{"formula": "model SiOCH: methylated a-SiO2, 2.8 Si-CH3 nm⁻², 1.4 OH nm⁻²", "case": "reaction O-[C3H9Si]* + AlH3(NMe3) → O-AlH2(NMe3)* + [C3H9Si]H (AlH3(NMe3) = trihydrido(trimethylamine)aluminium) at a full inhibitor layer of (dimethylamino)trimethylsilane (bound by SiMe3(NMe2) + H* → SiC3H9* + C2H7N; 0.7 per nm²), 1.45 nm² periodic slab model", "xc": "ωB97M-V//r2SCAN+rVV10", "remark": "not checked against measurements; an unconfirmed saddle; one patch of a glass that a learned potential made; the slab may have a lower form", "ΔE‡ relative to the separated reactants [eV]": 0.22, "E_a from the adsorbed state [eV]": 0.81}
{"formula": "OH-terminated amorphous HfO2 (6.7 OH nm⁻²)", "case": "reaction O-[C6H12BO2]* + Hf(NMe2)4 → O-Hf(NMe2)3* + [C6H12BO2]NMe2 (Hf(NMe2)4 = tetrakis(dimethylamido)hafnium) at a full inhibitor layer of pinacolborane (bound by HBpin + H* → BC6H12O2* + H2; 3.3 per nm²), 1.19 nm² periodic slab model", "xc": "r2SCAN+rVV10", "remark": "not checked against measurements; from a constrained structure, not a true saddle; one patch of a glass that a learned potential made", "ΔE‡ relative to the separated reactants [eV]": 5.85, "E_a from the adsorbed state [eV]": 6.52}
{"formula": "bare Ru(0001)", "case": "bis(cyclopentadienyl)dimethylhafnium adsorbed on a full inhibitor layer of acetylacetone (enol) (bound by Hacac → C5H7O2* + ½ H2; 2.5 per nm²), less one molecule per cell,, 1.57 nm² cell", "xc": "rev-vdW-DF2//r2SCAN+rVV10", "remark": "not checked against measurements", "molecular adsorption energy, E(surface + molecule) − E(surface) − E(molecule) [eV]": -0.92}
{"formula": "bare W(110)", "case": "MoO2Br2 adsorbed on a full inhibitor layer of (dimethylamino)trimethylsilane (bound by SiMe3(NMe2) → SiC5H14N* + ½ H2; 2.0 per nm²), less one molecule per cell,, 1.48 nm² cell", "xc": "transition-state theory on rev-vdW-DF2//r2SCAN+rVV10", "remark": "not checked against measurements; with estimated vibrations", "Arrhenius activation energy E_a,des for desorption of the intact molecule, T = 400 °C [eV]": 4.56, "lg(k_des/s⁻¹), molecular desorption, T = 250 °C": -24.9, "lg(k_des/s⁻¹), molecular desorption, T = 400 °C": -15.0, "lg(k_des/s⁻¹), molecular desorption, T = 550 °C": -8.8}
{"formula": "a-MoO3 with 4.1 OH/nm² (Mo native oxide model)", "case": "reaction C2H3O2* + H2 → AcOH + H* at a full inhibitor layer of acetic acid (bound by AcOH + OH* → C2H3O2* + H2O; 4.1 per nm²), 1.46 nm² periodic slab model", "xc": "ωB97M-V//r2SCAN+rVV10", "remark": "r2SCAN+rVV10 missed its lab check on layers' densities and losses; one patch of a glass that a learned potential made; the reference surface relaxed to a lower form", "net reaction energy with reactants and products at infinite separation [eV]": 0.78}
{"formula": "bare copper(100)", "case": "reaction HfCp(NMe2)3 → Hf(C5H5)(NMe2)2* + NMe2* (HfCp(NMe2)3 = (cyclopentadienyl)tris(dimethylamido)hafnium), 1.01 nm² periodic slab model", "xc": "r2SCAN+rVV10", "remark": "this method missed its lab check on barriers; crowded by its periodic images", "ΔE‡ relative to the separated reactants [eV]": -1.17}
{"formula": "clean (100) surface of TiN", "case": "reaction LaCp3 → La(C5H5)2* + C5H5* (LaCp3 = tris(cyclopentadienyl)lanthanum), at a gas pressure of 10 Pa, in a 1.16 nm² simulation cell", "xc": "transition-state theory on r2SCAN+rVV10", "remark": "this method missed its lab check on sticking probabilities; crowded by its periodic images; the path was followed in a higher electronic state; with estimated vibrations", "base-10 logarithm of the Arrhenius A factor for reaction from the adsorbed precursor state in s⁻¹ at 250 °C": 13.6, "log k (base 10, k in s⁻¹) for the surface reaction from the adsorbed state at 250 °C": 9.7}
{"formula": "Cu2O(100) with 5.6 bridging OH/nm² (model of native copper oxide)", "case": "reaction O-[C6H11]* + Ru(EtCp)2 → O-Ru(EtCp)* + [C6H11]EtCp (Ru(EtCp)2 = bis(ethylcyclopentadienyl)ruthenium) at a full inhibitor layer of 3-hexyne (bound by hexyne + H* → C6H11*; 2.8 per nm²), less one molecule per cell,, at a gas pressure of 10 Pa, in a 1.43 nm² simulation cell", "xc": "transition-state theory on optB88-vdW//r2SCAN+rVV10", "remark": "not checked against measurements; from a constrained structure, not a true saddle; with estimated vibrations", "log10 of the net turnover frequency in s⁻¹ at 150 °C, neglecting competing reactions": -32.7, "log10 of the net turnover frequency in s⁻¹ at 250 °C, neglecting competing reactions": -26.2, "log10 of the net turnover frequency in s⁻¹ at 350 °C, neglecting competing reactions": -22.1}
{"formula": "Si(100)-(2×1) surface with two H per dimer (one on each atom) versus an amorphous SiO2 surface with 4.1 OH sites per nm²", "case": "initial uptake of methoxo(methyl)bis(methylcyclopentadienyl)hafnium with no inhibitor, P_prec = 10 Pa", "xc": "transition-state theory on ωB97M-V//r2SCAN+rVV10 (no better than guessing on published processes)", "remark": "r2SCAN+rVV10 missed its lab check on sticking probabilities; first steps on ideal surfaces, not a film's selectivity; one patch of a glass that a learned potential made; the reference surface relaxed to a lower form; the slab has a lower form; this approach missed its lab check on selectivity", "uptake-rate ratio of hydrogen-passivated silicon to SiO2 at 150 °C (log10 scale)": -16.2, "uptake-rate ratio of hydrogen-passivated silicon to SiO2 at 250 °C (log10 scale)": -13.0, "uptake-rate ratio of hydrogen-passivated silicon to SiO2 at 350 °C (log10 scale)": -10.4}
{"formula": "amorphous Al2O3 with 7.2 OH per nm², carrying the product of O-H* + CoCp2 → O-Co(C5H5)* + CpH", "case": "reaction Co(C5H5)* + H2 → CoH(C5H5)* + H* (with that H on an atom that held the fragment), 1.11 nm² cell", "xc": "optB88-vdW//r2SCAN+rVV10", "remark": "not checked against measurements; its electronic state is in doubt; one patch of a glass that a learned potential made; the precursor's own reaction is doubtful; the product is barely a minimum; the reference surface isn't in its lowest form; the slab has a lower form", "reaction energy from the separated reactants to the adsorbed products [eV]": 0.29}
{"formula": "Mo(110)-(2×1)-O (0.5 ML, threefold hollow sites)", "case": "reaction Ru(EtCp)2 → C14H17Ru* + H* (by C-H scission, on the surface's metal atoms; Ru(EtCp)2 = bis(ethylcyclopentadienyl)ruthenium), 1.12 nm² periodic slab model", "xc": "rev-vdW-DF2//r2SCAN+rVV10", "remark": "not checked against measurements", "reaction energy from the separated reactants to the adsorbed products [eV]": -1.03}